Q: What does rev-vdW-DF2//r2SCAN+rVV10 give for hexafluoroacetylacetone (enol) adsorbed on hydroxylated bixbyite In2O3(111), with 3.4 bridging OH per nm² (coverage 0.56 per nm², reacted: split into C5HO2F6 (on In) and H (on O), 1 O-H bond opened) (remark: not checked against measurements; other products may be lower)?
A: The reactive adsorption energy from the gas (negative if exothermic) is -1.48 eV.